Computed values

Formula & Space group & Case & Method & Remark & Result \\
\hline
GeP & R3m & - & optB88-vdW & - & density of electronic states g(E) within roughly 0.2 eV on either side of the Fermi level 0.057 states/eV per atom \\
HfZrSbN & P-6m2 & - & LDA+SOC & - & density of electronic states g(E) within roughly 0.2 eV on either side of the Fermi level 0.416 states/eV per atom \\
intermetallic TiNb2Mo3 & Amm2 & - & r²SCAN & - & density of electronic states g(E) within roughly 0.2 eV on either side of the Fermi level 0.959 states/eV per atom; directionally averaged bare plasma frequency 6.213 eV; orientation-averaged ρλ product 7.038 10⁻¹⁶ Ω m² \\
titanium tungsten silicide TiWSi2 & Pmn2_1 & - & TM & doubtful: the average over energy may be far from the value at the Fermi level itself, and can even change the other way & density of electronic states g(E) within roughly 0.2 eV on either side of the Fermi level 0.469 states/eV per atom \\
dititanium nitride & P-3m1 & - & r²SCAN+rVV10 & - & density of electronic states g(E) within roughly 0.2 eV on either side of the Fermi level 0.949 states/eV per atom; ⟨v_F⟩ 2.340 10⁵ m/s \\
intermetallic LaNiPtGa & R3m & - & GGA-PBEsol & - & density of electronic states g(E) within roughly 0.2 eV on either side of the Fermi level 0.608 states/eV per atom; G_H 33.42 GPa; Young's modulus (Voigt–Reuss–Hill average) 90.13 GPa; C11 168.1 GPa; C12 74.47 GPa; C13 70.07 GPa \\
TiNb4 & C2/m & - & SG4 & - & density of electronic states g(E) within roughly 0.2 eV on either side of the Fermi level 1.501 states/eV per atom \\
gold tin antimonide AuSnSb & P3m1 & - & HSE & - & density of electronic states g(E) within roughly 0.2 eV on either side of the Fermi level 0.384 states/eV per atom; ⟨v_F⟩ 12.58 10⁵ m/s \\
Cu2STe & P-4m2 & +2.4% biaxial strain in (100), no Poisson relaxation & r²SCAN & - & density of electronic states g(E) within roughly 0.2 eV on either side of the Fermi level 0.658 states/eV per atom; ⟨v_F⟩ 4.473 10⁵ m/s; directionally averaged bare plasma frequency 4.498 eV; orientation-averaged ρλ product 13.67 10⁻¹⁶ Ω m²; strain-induced change in total energy 12.19 meV per atom; avg. in-plane stress (+ = tension) 3.652 GPa \\
intermetallic MoRu4Co & R3 & +0.8% (0001) biaxial strain & HSE & - & density of electronic states g(E) within roughly 0.2 eV on either side of the Fermi level 0.915 states/eV per atom; strain-induced change in total energy 2.984 meV per atom; avg. in-plane stress (+ = tension) 4.343 GPa \\
intermetallic LaScPt2Zn & I-4m2 & +3% biaxial strain in (001), no Poisson relaxation & DFT-LDA & - & density of electronic states g(E) within roughly 0.2 eV on either side of the Fermi level 0.775 states/eV per atom \\
intermetallic MgY2Rh2 & Immm & at a pressure of 6 GPa & GGA-PBEsol & - & density of electronic states g(E) within roughly 0.2 eV on either side of the Fermi level 0.523 states/eV per atom \\
intermetallic YRh2Sn & I4/mmm & [110], [001] shear strain component = +1.5% & r²SCAN+D3(BJ) & - & density of electronic states g(E) within roughly 0.2 eV on either side of the Fermi level 0.357 states/eV per atom; ⟨v_F⟩ 5.903 10⁵ m/s; strain-induced change in total energy 0.896 meV per atom; τ_shear 1.078 GPa \\
VSn2S3Se3 & R3 & - & DFT-LDA & - & density of electronic states g(E) within roughly 0.2 eV on either side of the Fermi level 0.309 states/eV per atom \\
NbMo2Pt & P4/mmm & - & rev-vdW-DF2 & - & density of electronic states g(E) within roughly 0.2 eV on either side of the Fermi level 1.000 states/eV per atom; ⟨v_F⟩ 5.119 10⁵ m/s \\
hexagonal close-packed elemental rhodium & - & - & rSCAN & - & density of electronic states g(E) within roughly 0.2 eV on either side of the Fermi level 1.625 states/eV per atom; ⟨v_F⟩ 4.157 10⁵ m/s \\